DFT results

* Cu3Ge (space group Pm-3m), (111) slab: the study of adsorption in HSE06+D4 (starting from r2SCAN's structures) E_ads(S) from HSE06+D4 -0.90 eV